δ-AuSn [P6₃/mmc], [112̄0] axis strained by +1%, remaining dimensions unchanged
functional: r²SCAN
average DOS within approximately ±0.2 eV of the Fermi level: 0.313 states/eV per atom
average vF: 11.83 10⁵ m/s
orientationally averaged unscreened plasma frequency: 7.428 eV
directionally averaged resistivity–mean free path product: 11.08 10⁻¹⁶ Ω m²
strain energy: 0.704 meV per atom
uniaxial stress σ (positive in tension): 1.014 GPa

Mg₂HfZrRh₄ [P4/mmm]
functional: DFT-LDA
average DOS within approximately ±0.2 eV of the Fermi level: 0.267 states/eV per atom

Mg₂EuAs₂ [P3̄m1], under biaxial strain of -0.5% in the (0001) plane
functional: GGA-PBEsol
average DOS within approximately ±0.2 eV of the Fermi level: 1.087 states/eV per atom
spin polarization near EF: 98.60 %
max. atomic spin moment ms: 6.815 Bohr magnetons
strain energy: 0.449 meV per atom
average in-plane normal stress (+ tensile, − compressive): -0.609 GPa

AlSb [P63/mmc], -1% biaxial strain in the (0001) plane
functional: HSE
average DOS within approximately ±0.2 eV of the Fermi level: 0.279 states/eV per atom
average vF: 8.282 10⁵ m/s
average in-plane normal stress (+ tensile, − compressive): -1.316 GPa

InSn₂Sb [R3m]
functional: r²SCAN+SOC
average DOS within approximately ±0.2 eV of the Fermi level: 0.506 states/eV per atom
average vF: 9.078 10⁵ m/s

Y₄In₃GaSe₂ [Pm], uniaxial [010] strain of +1.6%
functional: DFT-LDA
average DOS within approximately ±0.2 eV of the Fermi level: 0.240 states/eV per atom

Pd₂AuZn₃ [P4/mmm], at p = 2.5 GPa
functional: GGA-PBEsol
average DOS within approximately ±0.2 eV of the Fermi level: 0.270 states/eV per atom

Y₂NiZnSi₂ [Pmm2]
functional: HSE
average DOS within approximately ±0.2 eV of the Fermi level: 0.406 states/eV per atom
Voigt–Reuss–Hill shear modulus: 56.39 GPa
Young's modulus (Voigt–Reuss–Hill average): 141.8 GPa
polycrystalline Poisson's ratio ν (Hill average): 0.258
isotropic aggregate VP: 5.754 km s⁻¹
polycrystalline transverse sound velocity: 3.288 km s⁻¹

GaSn₂ [C2/m]
functional: optB86b-vdW
average DOS within approximately ±0.2 eV of the Fermi level: 0.485 states/eV per atom
average vF: 10.98 10⁵ m/s

MgYPdRh [F4̄3m], lattice parameters set to MgYPdAu values
functional: M06-SX
remark: doubtful: the average over energy may be far from the value at the Fermi level itself, and can even change the other way
average DOS within approximately ±0.2 eV of the Fermi level: 0.334 states/eV per atom

Sc₂CSe [P6₃/mmc]
functional: GGA-PBEsol
average DOS within approximately ±0.2 eV of the Fermi level: 0.111 states/eV per atom
Voigt–Reuss–Hill shear modulus: 88.26 GPa
Young's modulus (Voigt–Reuss–Hill average): 214.2 GPa
second-order elastic constant C11: 233.4 GPa
second-order elastic constant C12: 67.72 GPa
second-order elastic constant C13: 67.52 GPa

TiGa₂Al₃ [P4̄m2]
functional: r²SCAN
average DOS within approximately ±0.2 eV of the Fermi level: 0.365 states/eV per atom

WAs₂ [C2/m], uniaxial [010] strain of +3%
functional: MS2
average DOS within approximately ±0.2 eV of the Fermi level: 0.425 states/eV per atom

Zr₂CS MAX phase, under biaxial strain of -3% in the (101̄0) plane
functional: DFT-LDA
average DOS within approximately ±0.2 eV of the Fermi level: 0.179 states/eV per atom

BaNi₂P₂ [I4/mmm], under biaxial strain of +3.6% in the (001) plane
functional: HSE
average DOS within approximately ±0.2 eV of the Fermi level: 0.481 states/eV per atom
strain energy: 26.74 meV per atom
average in-plane normal stress (+ tensile, − compressive): 5.947 GPa

MgHf₂Au₃ [P4/mmm], at p = 7.5 GPa
functional: HSE
average DOS within approximately ±0.2 eV of the Fermi level: 0.577 states/eV per atom